Calculated properties

| Formula | Symmetry | System | Method | Result |
|---|---|---|---|---|
| AgCuSn | I4mm | at 16 GPa | LAK | density of states within about 0.2 eV of the Fermi energy 0.234 states/eV per atom; mean Fermi speed 11.36 10⁵ m/s |
| WAsBr | P-6m2, #187 | - | DFT-LDA | density of states within about 0.2 eV of the Fermi energy 0.758 states/eV per atom |